Simulation summary

La-Rh-Al compound La₃Rh₂Al₄ (C2/m) / r²SCAN / per-atom electron population of the occupied La(5d) states 2.2 / E_F-referenced center of mass of the occupied La 5d partial DOS -2.08 eV / per-atom electron population of the occupied La(4f) states 0.2 / E_F-referenced center of mass of the occupied La 4f partial DOS -1.55 eV / per-atom electron population of the occupied Rh(4d) states 8.4 / E_F-referenced center of mass of the occupied Rh 4d partial DOS -2.75 eV
In₂(N₂H₆)F₈·2H₂O (P1̄) / r2SCAN+rVV10 / hole effective mass at 12° from [111] 6.1 m₀ / hole effective mass at 14° from [011̄] 8.8 m₀ / m_h at 26° to the (100) plane normal 26 m₀